Within PBEsol+DMFT at 600 K with U = 5.8 eV, TiMnBr5 (C2/m) (u: 5.8, double counting: following, kelvin: 600) is found to have a proportion of states on the magnetic ions at the poorer edge of the DMFT band gap, defined as 0 if the gap is absent or set by a broad band of 86 %.